According to SevenNet-l3i5 (machine-learned potential), RuIrNiAl (R3m, no. 160) has an elastic constant C11 of 289.0 GPa, an elastic constant C12 of 217.1 GPa, an elastic constant C13 of 102.8 GPa, an elastic constant C33 of 360.4 GPa and an elastic constant C44 of 19.48 GPa.

According to PBE+D3(BJ), ordered SnS1.5Te0.5 (P3m1, no. 156) (+1.2% biaxial strain parallel to (0001)) has a density of states within about 0.4 eV of the Fermi level of 0.254 states/eV per atom, an energy relative to the unstrained cell of 2.307 meV/atom and a mean in-plane stress, positive in tension of 1.339 GPa.

At the PBE+D3(BJ) level, InTe (P63/mmc, no. 194) (using the InSe cell parameters) (remark: doubtful) shows an elastic constant C44 of 15.87 GPa and a Poisson's ratio (Hill average) of 0.351.

At the vdW-DF-C09 level, MnBiTe3 (C2/m, no. 12) (remark: doubtful) shows a density of states within about 0.2 eV of the Fermi level of 0.241 states/eV per atom.

At the RPBE level, CoSi (Pmmn, no. 59) shows a density of states within about 0.2 eV of the Fermi level of 0.662 states/eV per atom, a mean Fermi velocity of 2.713 10⁵ m/s, a spin polarisation near the Fermi level of 10.01 % and a largest spin moment on one atom of 0.370 μB.

At the PBEsol level, InSe (P63mc, no. 186) shows a density of 5.227 g/cm³, a mean distance to the nearest neighbour of 2.745 Å, a lattice constant a of 4.104 Å, a lattice constant c of 8.442 Å and a shortest distance from In to another atom of 2.745 Å. When InSe (phase not stated) is measured, the density is 5560 kg/m³.

According to PBEsol, ScCu2AlO4 (P312, no. 149) has a hole mass (harmonic mean over directions) of 3.661 m_e.

At the PET-OMat-S (machine-learned potential) level, Sc6C5N (C2/m, no. 12) shows a lowest optical phonon at the zone centre (negative if imaginary) of 187.8 cm⁻¹.

At the RPBE level, a sheet of ZrSnSe4 (+4.8% uniaxial strain in its plane, at right angles to a shortest lattice vector, other dimensions held) shows a work function of 5.90 eV.

At the r2SCAN level, arsenopyrite-type CoSb2 (+3% biaxial strain parallel to (001)) shows a calculated band gap of 0.00 eV. When unstrained CoSb2 (P21/c) is measured, the band gap is 0.17 eV (thermal gap).

According to rev-vdW-DF2, an atomically thin sheet of Zr3Se4Te2 (remark: doubtful) has a work function of 5.37 eV.

At the rigid-ion Morse (force field) level, ordered Mg0.5Zn0.5O (P3m1, no. 156) shows an energy relative to the Cm structure of 0.41 meV/atom.

According to r2SCAN, VHf2NbC4 (Pmmm, no. 47) (-2% biaxial strain parallel to (001)) has a volume of 11.0 Å³ per atom.

According to PBEsol, MoRu4 (P-6m2, no. 187) (+1% biaxial strain parallel to (0001)) has a volume of 13.9 Å³ per atom.

At the SevenNet-0 (machine-learned potential) level, W2CrO9 (Cmmm, no. 65) shows a lowest optical phonon at the zone centre (negative if imaginary) of -458.2 cm⁻¹.

At the GFN1-xTB (tight binding) level, TiO2-II (Pbcn, no. 60) (+1% axial strain in the [001] direction) (remark: without LO-TO splitting) shows a highest zone-center phonon frequency of 704 cm⁻¹. When unstrained TiO2 (rutile, P42/mnm) is measured, the highest zone-centre phonon is 826 cm⁻¹ (single crystal, B2g mode).